Formula	Space group	System	Theory	Remark	Result
monoclinic zirconia	P2₁/c	Ca-for-Zr substitution adjacent to a Ta-for-Zr substitution (Ca_{Zr}–Ta_{Zr}), charge -2, spin 1/2, about C1 symmetry, nucleus: Ca with 7 O at 2.22 to 2.43 Å, part of the defect, 3.31 Å from the atom with the most spin	HSE06	-	calcium-43 NQCC -1.60 MHz; quadrupolar asymmetry parameter η_Q 0.58; Voronoi spin population of the atom 0.000 electrons
sapphire (alumina)	-	C-for-Al substitution adjacent to a Ca-for-Al substitution (C_{Al}–Ca_{Al}), charge +1, spin 1/2, about C1 symmetry, nucleus: Ca with 6 O at 2.08 to 2.34 Å, part of the defect, 2.08 Å from the atom with the most spin	r2SCAN on HSE06 geometries	a lower, rearranged state exists	calcium-43 NQCC -4.97 MHz; Voronoi spin population of the atom 0.015 electrons
wurtzite gallium nitride	P6₃mc	Al-for-Ga substitution adjacent to a Ca-for-Ga substitution (Al_{Ga}–Ca_{Ga}), charge 0, spin 1/2, about C1 symmetry, nucleus: Ca with 4 N at 2.20 to 2.26 Å, part of the defect, 2.26 Å from the atom with the most spin	PBEsol on HSE06 geometries	-	calcium-43 NQCC -1.51 MHz; Voronoi spin population of the atom 0.030 electrons
monoclinic hafnium oxide	-	Ca-for-Hf substitution adjacent to a S-for-O substitution (Ca_{Hf}–S_{O}), charge +1, spin 1/2, on the O site with 3 Hf at a mean 2.08 Å, about C1 symmetry, nucleus: Ca with 6 O at 2.15 to 2.42 Å and 1 S at 2.68 Å, part of the defect, 2.68 Å from the atom with the most spin	DD-PBE0 on HSE06 geometries	this charge is never the stable one	calcium-43 NQCC -3.34 MHz; Voronoi spin population of the atom 0.020 electrons
wurtzite aluminum nitride	P6₃mc	C-for-N substitution adjacent to a Ca-for-Al substitution (C_{N}–Ca_{Al}), charge +1, spin 1/2, about Cs symmetry, nucleus: Ca with 3 N at 2.17 to 2.23 Å and 1 C at 2.31 Å, part of the defect, 2.23 Å from the atom with the most spin	r2SCAN on HSE06 geometries	this charge is never the stable one; the sign means little, as η is near 1	calcium-43 NQCC 4.83 MHz